Simulation summary

| Crystal | System | Theory | Remark | O–Al bond length [Å] | Oxygen–boron bond distance to the adsorbate [Å] |
|---|---|---|---|---|---|
| F-terminated amorphous Al2O3 (7.2 F nm⁻²) | surface O atom (bonded to Al, and to B of the adsorbate; 0.3 Å above the adsorbate-free surface's top heavy atom) beside reacted BCl3 (split into BCl2 (on O) and Cl (on Al)), adsorbate coverage of 0.90 per nm² | r2SCAN+rVV10 | one small patch, and a learned potential made the glass; the surface is metastable, as it has a lower form; other products may be lower | 1.72 | 1.31 |